DFT results

At the EV93 level, CH7N7O4 (space group Pc, #7) (at 4 GPa) shows a computed minimum direct band gap of 2.216 eV.
According to HSE06, CeAsSb (space group P4/nmm, #129) (cell parameters taken from UAsSb) has an electronic density of states near the Fermi level (within about 0.4 eV) of 0.356 states/eV per atom.
According to rVV10, TaHf2S2Se4 (space group Cm) (remark: without LO-TO splitting) has a top zone-centre optical mode of 300 cm⁻¹.
At the rVV10 level, WSSe (space group P-6m2, #187) (P-6m2 site ordering, fraction of unlike pairs = 0%) (remark: doubtful: it includes the strain energy of another functional's geometry) shows a total-energy difference E − E(ordered P3m1) of 2.219 meV per atom.
According to PBEsol, Ti2Ag3 (space group I4/mmm) has an elastic modulus C44 of 69.47 GPa and a largest local spin magnetic moment μ_spin of 0.521 Bohr magnetons.
According to OFR2, CoPd2 (space group Cmcm, #63) (up-down-up-down spin configuration) has an electronic density of states near the Fermi level (within about 0.4 eV) of 1.193 states/eV per atom, a largest local spin magnetic moment μ_spin of 1.932 Bohr magnetons and a total energy relative to the calculation initialised with parallel magnetic moments of 187.5 meV per Co atom.
According to mBEEF, Ac2HfN2O2 (space group I4/mmm, #139) (remark: doubtful) has a harmonic mean of the directional hole effective masses of 0.375 m_e.
According to PBEsol, AuAg2In4 (space group C2/m, #12) has a mean first-shell distance at the In site of 2.953 angstrom.